We ran DFT-PBEsol on B2 CuPd [Pm-3m] and found that its maximum zone-centre vibrational frequency of the computational cell is 225.2 1/cm and its Poisson's ratio (Hill) is 0.369.

We ran DFT-r2SCAN on cubic perovskite MgTiO3 and found that its maximum zone-centre vibrational frequency of the computational cell is 953.9 1/cm.

We ran DFT-PBEsol on monoclinic SnPbGe2CSi3 [Pm] and found that its maximum zone-centre vibrational frequency of the computational cell is 848.1 1/cm.

We ran DFT-r2SCAN on monoclinic InPbI2Br [Cm] and found that its maximum zone-centre vibrational frequency of the computational cell is 132.4 1/cm.

When hcp Ag [P6_3/mmc] is calculated with SevenNet-l3i5 (machine-learned potential), the maximum zone-centre vibrational frequency of the computational cell is 149.8 1/cm.

When monoclinic ordered Al1.5In0.5S3 [Cm] is calculated with DFT-r2SCAN, the maximum zone-centre vibrational frequency of the computational cell is 520.5 1/cm and the enthalpy of mixing ΔH_mix from the I41md end members In2S3 and Al2S3 is -0.607 meV atom⁻¹.

We ran DFT-PBEsol on Sn2Sb2Te2Se3 [Cm] (remark: doubtful: differences from other cells or methods may come from unequal k-meshes, smearings or other settings) and found that its maximum zone-centre vibrational frequency of the computational cell is 152.9 1/cm.

We ran DFT-r2SCAN on orthorhombic SbNbO4 [Cmc2_1] and found that its maximum zone-centre vibrational frequency of the computational cell is 886.3 1/cm.

We ran MACE-MPA-0+D3(BJ) (machine-learned potential) on cubic Sr3PbS [Pm-3m] and found that its maximum zone-centre vibrational frequency of the computational cell is 242.1 1/cm.

We ran DFT-PBEsol on AgGeNS [C2/c] and found that its maximum zone-centre vibrational frequency of the computational cell is 882.7 1/cm.

When BeCu2GeTe2Se2 [C2] is calculated with DFT-r2SCAN, the maximum zone-centre vibrational frequency of the computational cell is 455.2 1/cm and the enthalpy of mixing ΔH_mix from the I-4 end members BeCu2GeTe4 and BeCu2GeSe4 is 25.64 meV atom⁻¹.

When cubic C [Fd-3m] is calculated with DFT-PBEsol, the maximum zone-centre vibrational frequency of the computational cell is 1306 1/cm.